First-principles data

Crystal, Space group, Case, Theory, Remark, Result, experiment
PuCoC₂, Amm2, "(010) surface plane, 11.2 Å thick layer", rVV10, doubtful, net spin moment 1.24 Bohr magnetons per atom, -
La4AlSn3, Pmm2, "Cd substituting for Al, 1 in 4", DFT (r2SCAN), -, ΔE_sub 0.26 eV, -
V₂B₃, Cmcm, -, DFT (PBEsol), -, formation enthalpy -0.84 eV atom⁻¹, formation enthalpy -0.71551 eV/atom (298 K)
TaCo4Ga3, I4/mmm, "(100) surface, 4.1 Å film", DFT (r2SCAN), -, density of states within about 0.2 eV of the Fermi energy 0.565 states/eV per atom; spin polarization near the Fermi level -62.98 %; highest spin moment of any atom 1.411 μ_B, -
rock-salt PbSe, Fm-3m, "Rh substituting for Pb, 1 in 16", DFT (r2SCAN), -, cell spin magnetic moment 0.997 μ_B; highest spin moment of any atom 0.648 μ_B, -
NiPtPd₄Tl₂, Cmmm, -, DFT (PBEsol), -, average volume per atom 15.8 Å³ per atom, -
CdSn₃O₄, P2₁/m, "neutral tin antisite on the cadmium site (Sn_{Cd}), 32-atom cell, chemical potentials of the pure elements", r2SCAN+rVV10, -, defect formation enthalpy ΔHf -1.34 eV, -
SrNb5O8, P4/m, "neutral B interstitial, 28-atom cell, from the pure elements", DFT (r2SCAN), -, defect formation enthalpy ΔHf -0.02 eV, -